{"compound": "HfAlN", "space_group": "P31m", "method": "r2SCAN", "remark": "doubtful: it includes the strain energy of another functional's geometry", "formation energy per atom [eV atom⁻¹]": -0.76}